DFT results

trigonal HgGaTeI (P3m1), freestanding sheet, 3-layer-thick film
functional: HSE06+D3
remark: doubtful
ionization potential: 4.76 eV

orthorhombic NpSb2 (Cmce), (110) surface, slab thickness = 8.6 Å
functional: DFT-PBEsol
surface energy: 0.79 J/m²

monoclinic BaInGa2Ge (C2), (100) surface, slab thickness = 9.7 Å
functional: hybrid DFT (HSE06)
calculated band gap: 0.00 eV

rhombohedral GeSi6 (R-3m), Sn-for-Ge substitution (Sn_{Ge}), site fraction 1/8
functional: DFT (LDA)
calculated widest gap near the Fermi level: 0.348 eV
calculated gap between filled and empty levels: 0.348 eV